## cubic ZnHfPtPd [F-43m], lattice parameters set to MgHfPtPd values
DFT-HSE06 results
DOS within ~0.2 eV of EF: 0.429 states/eV per atom
mean Fermi speed: 7.153 10⁵ m/s

## orthorhombic SnPtTe₄ [Imma]
DFT-r2SCAN results
volume: 31.9 Å³ per atom